DFT results

MnSiF6 (space group R-3) / r2SCAN+U, quasi-harmonic to first order / average linear thermal expansion coefficient at 300 K (r2SCAN+U) 24.6 ×10⁻⁶ K⁻¹ / mean Grüneisen coefficient at 300 K using Hubbard-corrected r2SCAN 0.59 / thermal pressure coefficient (∂P/∂T)_V at 300 K (r2SCAN+U) 1.54 MPa/K / coefficient of linear thermal expansion (CLTE) in the a direction at 300 K calculated with r²SCAN+U 38.5 ×10⁻⁶ K⁻¹ / b-axis thermal expansion coefficient at 300 K (r2SCAN+U) 38.5 ×10⁻⁶ K⁻¹ / c-axis thermal expansion coefficient at 300 K (r2SCAN+U) -3.3 ×10⁻⁶ K⁻¹